Simulation summary

| compound | system | method | remark | result |
|---|---|---|---|---|
| bare Ta(110) | ordered monolayer of C6H6O (R-OH → RO* + ½ H2, R = phenyl) | r²SCAN+rVV10 on rev-vdW-DF2 geometries | not checked against measurements; a small difference, which magnifies errors; at one density or more, a ring has leant over, and binds through its carbons | reaction energy per added molecule (on going from 3.72 to 4.35 per nm², negative if favourable) -2.3 eV; reaction energy per added molecule (on going from 4.35 to 5.21 per nm², negative if favourable) 0.3 eV |
| diamond(111):H at full coverage (one H per topmost C atom) | ordered monolayer of the alkene C14H28 (C-H* + R-CH=CH2 → C-CH2CH2R*, R = dodecyl) | BEEF-vdW on rev-vdW-DF2 geometries | not checked against measurements; a small difference, which magnifies errors | reaction energy per added molecule (on going from 3.65 to 4.56 per nm², negative if favourable) -0.8 eV; reaction energy per added molecule (on going from 4.56 to 5.21 per nm², negative if favourable) -0.8 eV |
| adsorbate-free rutile-type TiO2(110) | ordered monolayer of the phosphonic acid C7H9O3P (R-PO(OH)2 → RPO3H* + H*, R = benzyl, H* on a surface anion) | optB88-vdW on rev-vdW-DF2 geometries | not checked against measurements; sensitive to the slab's thickness; a small difference, which magnifies errors; at one density or more, not every molecule is bonded to the surface; at one density or more, protons moved, so the layer isn't quite the equation's product | reaction energy per added molecule (on going from 3.49 to 5.23 per nm², negative if favourable) -1.2 eV |
| bare Ti(0001) | ordered monolayer of the phosphonic acid C12H27O3P (R-PO(OH)2 → RPO3H* + ½ H2, R = dodecyl) | optB88-vdW on rev-vdW-DF2 geometries | not checked against measurements; r2SCAN+rVV10's magnetism here may be an artefact; a small difference, which magnifies errors; at one density or more, without spin, though the layer may be magnetic; at one density or more, a packing that reacted further is lower, so the layer may not last | reaction energy per added molecule (on going from 3.85 to 4.49 per nm², negative if favourable) -5.9 eV |
| clean TiN(100) | ordered monolayer of the thiol C11H22S (R-SH → RS* + ½ H2, R = undec-10-enyl) | rev-vdW-DF2 | not checked against measurements; a small difference, which magnifies errors | reaction energy per added molecule (on going from 3.20 to 3.74 per nm², negative if favourable) -1.6 eV; reaction energy per added molecule (on going from 3.74 to 4.48 per nm², negative if favourable) -2.2 eV |
| bare Cu(110) | ordered monolayer of the thiol C8H18S (R-SH → RS* + ½ H2, R = octyl) | optB88-vdW on rev-vdW-DF2 geometries | not checked against measurements; without the metal adatoms that real thiolates bind; a thicker slab binds a little more weakly; a small difference, which magnifies errors | reaction energy per added molecule (on going from 3.72 to 4.46 per nm², negative if favourable) -2.6 eV; reaction energy per added molecule (on going from 4.46 to 5.58 per nm², negative if favourable) -2.4 eV |
| clean ZrN(100) | ordered monolayer of the amine C18H39N (R-NH2 → RNH2*, R = octadecyl) | optB88-vdW on rev-vdW-DF2 geometries | not checked against measurements; a small difference, which magnifies errors | reaction energy per added molecule (on going from 3.18 to 3.82 per nm², negative if favourable) -3.2 eV; reaction energy per added molecule (on going from 3.82 to 4.77 per nm², negative if favourable) -2.3 eV |
| adsorbate-free Al(111) surface | ordered monolayer of the amine C12H27N (R-NH2 → RNH2*, R = dodecyl) | rev-vdW-DF2 | not checked against measurements; a thicker slab binds a little more weakly; a small difference, which magnifies errors | reaction energy per added molecule (on going from 3.63 to 4.15 per nm², negative if favourable) -0.8 eV; reaction energy per added molecule (on going from 4.15 to 4.84 per nm², negative if favourable) -1.3 eV |
| adsorbate-free W(110) surface | ordered monolayer of the thiol C18H38S (R-SH → RS* + ½ H2, R = octadecyl) | optB88-vdW on rev-vdW-DF2 geometries | not checked against measurements; a small difference, which magnifies errors | reaction energy per added molecule (on going from 3.54 to 4.04 per nm², negative if favourable) -4.2 eV; reaction energy per added molecule (on going from 4.04 to 4.72 per nm², negative if favourable) -4.6 eV |
| adsorbate-free Co(0001) surface | ordered monolayer of the alkyne C8H6 (R-C≡CH → RCC* + ½ H2, R = phenyl) | rev-vdW-DF2 | not checked against measurements; a small difference, which magnifies errors | reaction energy per added molecule (on going from 3.17 to 3.81 per nm², negative if favourable) -2.3 eV; reaction energy per added molecule (on going from 3.81 to 4.76 per nm², negative if favourable) -2.2 eV |
| adsorbate-free rutile-type SnO2(110) | ordered monolayer of the phosphonic acid C12H27O3P (R-PO(OH)2 → RPO3H* + H*, R = dodecyl, H* on a surface anion) | rev-vdW-DF2 | not checked against measurements; sensitive to the slab's thickness; a small difference, which magnifies errors; at one density or more, a proton has passed between the heads, so the equation gives their average form; at one density or more, protons moved, so the layer isn't quite the equation's product | reaction energy per added molecule (on going from 2.33 to 3.11 per nm², negative if favourable) -3.0 eV |
| bare tetragonal SrTiO3(001), SrO-ended | ordered monolayer of the thiol C8H18S (R-SH → RS* + H*, R = octyl, H* on a surface anion) | r²SCAN+rVV10 on rev-vdW-DF2 geometries | not checked against measurements; a small difference, which magnifies errors; at one density or more, protons moved, so the layer isn't quite the equation's product | reaction energy per added molecule (on going from 3.30 to 4.95 per nm², negative if favourable) -1.5 eV |